At the r2SCAN level, the recoil ejection of F from the surface of rearranged form of fluorinated wurtzite ZnO(10-10), with F (kick 25° from the outward normal at a random open azimuth to the F atom, which has 2 F-Zn bonds to the surface and is outermost, 1.34 nm² cell at 0 K) shows an average F-Zn bond length to the surface before the kick of 1.94 Å, a QTAIM charge of the kicked F atom prior to the kick of -0.74 e and a mean Bader charge on the bonded Zn neighbors before the kick of 1.42 e.